Within PBEsol, O diffusion along the Σ9 (114)[1-10] symmetric tilt grain boundary in fcc Rh (remark: the same calculation in r2SCAN missed its lab check) is found to have an E$_{segr}$ vs the solute in its ground-state site in bulk Rh (<0 = bound) of -1.30 eV.